| Formula | Symmetry | System | Theory | Remark | Maximum zone-center phonon frequency (no LO-TO splitting) [cm⁻¹] |
|---|---|---|---|---|---|
| SnZnSSe | R3m | - | PET-MAD-S 1.6 (machine-learned potential) | without LO-TO splitting | 298 |
| CdPbTe2 | R3m | - | DFT-PBEsol | without LO-TO splitting | 142 |
| ZrPd5Ag2 | I4/mmm | - | EAM (force field) | without LO-TO splitting | 215 |
| Sn2Ge3Se2Te3 | Imm2 | - | DFT-PBEsol | without LO-TO splitting | 168 |
| GaPt6Sc | P4/mmm | - | SevenNet-l3i5 (machine-learned potential) | without LO-TO splitting | 237 |
| C8H8Br4 | P2_1/c | - | rVV10 | without LO-TO splitting | 3035 |
| AgRa2ReO6 | Fm-3m | - | PET-MAD-S 1.6 (machine-learned potential) | without LO-TO splitting | 713 |
| ordered InP0.875As0.125 | Fmm2 | - | GFN1-xTB (tight binding) | without LO-TO splitting | 345 |
| ordered Sn0.1875Ge0.75Si0.0625 | P3m1 | - | GFN1-xTB (tight binding) | without LO-TO splitting | 341 |
| NiRhMnHf | P-42m | - | PET-OMat-S (machine-learned potential) | without LO-TO splitting | 234 |
| Y4AsP2Se | P2/m | - | DFT-PBEsol | without LO-TO splitting | 306 |
| ZnHgSb | P63mc | - | SevenNet-0 (machine-learned potential) | without LO-TO splitting | 114 |
| SrRhGaO6 | P312 | - | PET-OMat-S (machine-learned potential) | without LO-TO splitting | 594 |
| Ga3Rh3Fe3Ti2Hf | Imm2 | - | PET-OMat-S (machine-learned potential) | without LO-TO splitting | 281 |
| Os2SrO6 | P6_3/mcm | - | N12 | without LO-TO splitting | 668 |
| Sc4Ru | I4/m | - | PET-OMat-S (machine-learned potential) | without LO-TO splitting | 255 |
| C2H8N4O3 | P2_1/c | - | rVV10 | without LO-TO splitting | 3401 |
| Ga6AsP5 | R3 | - | PET-OMAD-S (machine-learned potential) | without LO-TO splitting | 364 |
| VAg3 | I4/mmm | - | DFT-PBEsol | not the ground state; without LO-TO splitting | 204 |
| GaB5N3Sb3 | Cm | - | PET-OMAD-S (machine-learned potential) | without LO-TO splitting | 1159 |
| IrFeSc2 | P4/mmm | - | MACE-MPA-0 (machine-learned potential) | without LO-TO splitting | 197 |
| W5Mo2 | R-3m | - | DFT-HSE06 | without LO-TO splitting | 250 |
| Ta3WS6 | R3 | - | PET-OMAD-S (machine-learned potential) | without LO-TO splitting | 456 |
| Cs2HI | P4/mbm | -0.5% biaxial strain in the (001) plane | DFT-PBEsol | without LO-TO splitting | 613 |